First-principles data

| compound | symmetry | theory | enthalpy of formation [eV per atom] |
|---|---|---|---|
| Sr2Au2ZnSi5 | Amm2 | DFT (PBEsol) | -0.41 |
| LiZn₂GaAl | I4̄m2 | r2SCAN+SOC | -0.05 |
| TiGa | Amm2 | DFT (PBEsol) | -0.46 |
| InCdBiCl₆ | P312 | PET-OMAD-S (machine-learned potential) | -1.01 |